First-principles data

| formula | symmetry | case | functional | remark | result |
|---|---|---|---|---|---|
| monoclinic cesium sodium vanadium oxide (Cs2NaVO4) | P21/m, no. 11 | (010) slab, t_film = 15.3 Å | vdW-DF-cx | - | E_vac − E_VBM 4.81 eV |
| rhombohedral cadmium osmium fluoride (CdOsF6) | R-3, no. 148 | point defect v_F^0, supercell of 32 atoms | r²SCAN | doubtful: the cells may differ in a second way, such as a distortion that only some of them made, so their differences needn't come from the stated change | DOS near EF (about ±0.4 eV) 0.125 states/eV per atom |